Computed values

The reaction AlH2* + F* → Al vacancy + AlH2F(g) at a top Al atom (originally bonded to 5 F) on 5-coordinate surface site on α-AlF3(01-12) (lateral cell area of 1.92 nm²) was studied in RPBE//r²SCAN+rVV10 (remark: not checked against measurements), where its energy required for desorption of the etch product equals 2.61 eV. Within r²SCAN, a regular O atom near the interface of amorphous Al2O3 on ZnO(11-20) (5.3 Å into the amorphous Al2O3 from interface 1, total charge +1, reaction: O-H → H on another O, sought towards the channel's middle) (remark: one path at one site in one model; may include a change elsewhere in the stack; only H's modes are counted; not checked against measurements) is found to have a zero-point energy correction to the forward activation energy, with hydrogen of -0.139 eV, a ZPE correction to Ea,fwd with D in place of H of -0.098 eV, a zero-point contribution to the barrier of the back reaction with hydrogen of -0.136 eV, a ZPE(transition state) − ZPE(final state) for deuterium of -0.096 eV, a reaction ZPE change, products minus reactants, with ¹H of -0.003 eV and a zero-point vibrational energy (ZPVE) correction to the energy of reaction, deuterium case of -0.002 eV.